Si2GeO6 (space group C222)
functional: DFT (LDA)
remark: doubtful: it includes the strain energy of another functional's geometry
energy of mixing from SiO2 and GeO2 in the P6222 structure: 2.632 meV/atom